DFT results

1. the reaction AlCl2* → AlCl* + Cl* on Mo(110): RPBE//rev-vdW-DF2 reaction barrier measured from the adsorbed reactant 0.05 eV
2. loss of one H atom from adsorbed NHN to the N/Ti-terminated TiN(100) surface, leaving N2* and H*: rev-vdW-DF2 (remark: this method missed its lab check; the saddle is mainly another motion than the bond's breaking) reaction barrier measured from the adsorbed reactant 0.59 eV
3. reaction RhCp(CO)2* → RhCp(CO)* + CO* on Rh(111) precovered with 5.7 NH per nm², lateral cell area: 1.57 nm²: r²SCAN+rVV10//rev-vdW-DF2 (remark: the same calculation in rev-vdW-DF2 missed its lab check on clean surfaces' barriers; the slab's lower magnetic state isn't used) reaction barrier measured from the adsorbed reactant 0.27 eV, E_a,app (from the gas-phase reactant) -2.66 eV, TS energy shift, covered minus clean surface, gas-referenced 0.94 eV
4. the reaction Al(N(CH3)3)* → Al* + N(CH3)3* on Al/Sc-terminated Al3Sc(111): RPBE//rev-vdW-DF2 reaction barrier measured from the adsorbed reactant 0.52 eV
5. H transfer from adsorbed HCN to the Ni/Si-terminated NiSi(010) surface (unit cell with b < a < c) to give CN* and H*: r²SCAN+rVV10//rev-vdW-DF2 (remark: the same calculation in rev-vdW-DF2 missed its lab check; the surface itself rearranges) reaction barrier measured from the adsorbed reactant 1.27 eV, E_a,app (from the gas-phase reactant) -0.80 eV
6. H atom transfer from adsorbed Nb(CH3)2 to the Si-terminated NbSi2(10-12) surface, leaving Nb(CH2)(CH3)*: optB88-vdW//rev-vdW-DF2 (remark: the same calculation in rev-vdW-DF2 missed its lab check; a bond is so stretched that an adsorbate may be little more than its pieces) reaction barrier measured from the adsorbed reactant 0.91 eV
7. Mo(HI)NI2* dissociation to MoNI2* + HI* on β-Mo2N(001) (Mo/N termination): optB88-vdW//rev-vdW-DF2 (remark: the same calculation in rev-vdW-DF2 missed its lab check; a lower path, on which other bonds change too, may exist; only an estimate, as no saddle converged) reaction barrier measured from the adsorbed reactant 0.68 eV
8. cyclo[CCHCHCHCH]* → CHCHCHCCH* on Al-terminated RuAl(100): r²SCAN+rVV10//rev-vdW-DF2 (remark: the same calculation in rev-vdW-DF2 missed its lab check) reaction barrier measured from the adsorbed reactant 2.02 eV
9. SiHCl(ads) → SiCl(ads) + H(ads) on HfSi(210) (Si termination, b < c < a setting): r²SCAN+rVV10//rev-vdW-DF2 (remark: the same calculation in rev-vdW-DF2 missed its lab check) reaction barrier measured from the adsorbed reactant 0.59 eV
10. H atom transfer from adsorbed CH3CH(CH2)CH3 to the Al-terminated Al3Ti(110) surface, leaving CH3C(CH2)CH3*: r²SCAN+rVV10//rev-vdW-DF2 (remark: the same calculation in rev-vdW-DF2 missed its lab check) reaction barrier measured from the adsorbed reactant 1.04 eV
11. dissociation of adsorbed SiHN(CH3)2 into adsorbed SiN(CH3)2 and adsorbed H on the Si-terminated (021) surface of C49-TiSi2 (indexed with a < c < b): rev-vdW-DF2 (remark: this method missed its lab check) reaction barrier measured from the adsorbed reactant 0.39 eV
12. H2(a) → 2 H(a), IrAl(110), Al/Ir termination: rev-vdW-DF2 (remark: this method missed its lab check; it probably has a faster way to split; the saddle is mainly another motion than the bond's breaking) reaction barrier measured from the adsorbed reactant 0.11 eV, E_a,app (from the gas-phase reactant) 0.06 eV
13. AlH(CH3)I* → AlHI* + CH3* on Al-terminated γ-TiAl(110): optB88-vdW//rev-vdW-DF2 (remark: the same calculation in rev-vdW-DF2 missed its lab check) reaction barrier measured from the adsorbed reactant 0.40 eV, E_a,app (from the gas-phase reactant) -1.48 eV
14. SiCl3CH2CHCH2(ads) → SiCl2CH2CHCH2(ads) + Cl(ads) on Ni-terminated δ-Ni2Si(100) (axes b < a < c): rev-vdW-DF2 (remark: this method missed its lab check) reaction barrier measured from the adsorbed reactant 0.35 eV, E_a,app (from the gas-phase reactant) -1.40 eV
15. CH3C(C)CH* dissociation to CH3CC* + CH* on TaSi2(10-12)-Si: optB88-vdW//rev-vdW-DF2 (remark: the same calculation in rev-vdW-DF2 missed its lab check) reaction barrier measured from the adsorbed reactant 1.69 eV
16. surface reaction CH2CHCH2_ads → CH2CHCH_ads + H_ads on single-crystal Ir(211): optB88-vdW//rev-vdW-DF2 (remark: the same calculation in rev-vdW-DF2 missed its lab check) reaction barrier measured from the adsorbed reactant 0.65 eV